| Compound | Space group | System | Method | Remark | Result |
|---|---|---|---|---|---|
| K2SCl4Br2 | #87 | - | PBEsol | - | elastic constant C13 12.20 GPa; elastic constant C33 21.69 GPa; elastic constant C44 7.08 GPa; Poisson's ratio (Hill average) 0.311; longitudinal speed of sound in a polycrystal 2.906 km/s; transverse speed of sound in a polycrystal 1.522 km/s |
| Hf2ZnC | P21/m | neutral Hf interstitial, 32-atom cell | HSE06 | - | density of states within about 0.4 eV of the Fermi level 0.287 states/eV per atom |
| Ti3Hf5C2N4 | #1 | - | PBEsol | - | energy of formation -1.36 eV/atom |
| V2KBr3Cl3 | #8 | - | SevenNet-0 (machine-learned potential) | - | shear modulus (Hill average) 5.48 GPa; Young's modulus (Hill average) 14.71 GPa; highest zone-centre vibration of the computed cell 259.4 cm⁻¹; energy of mixing from KV2Cl6 and KV2Br6 in the P-31m structure -0.492 meV/atom; Poisson's ratio (Hill average) 0.342; longitudinal speed of sound in a polycrystal 2.760 km/s |
| Ni3SrGe2 | #194 | (10-10) surface, 6.9 Å film | HISS | doubtful: it includes the strain energy of another functional's geometry | surface energy 1.64 J/m2 |
| Si2CN4 | #7 | Ni substitutional on Si, 1 in 8 | PBEsol | doubtful: the cell isn't fully relaxed | theoretical widest gap near the Fermi level 3.333 eV; theoretical gap between filled and empty levels 0.136 eV |
| Y6Sb2As3Te | #2 | neutral Te self-interstitial, 36-atom cell | r2SCAN | - | density of states within about 0.4 eV of the Fermi level 0.221 states/eV per atom |
| Cu2PbBaTe4 | #74 | - | r2SCAN | - | volume 30.3 Å³/atom |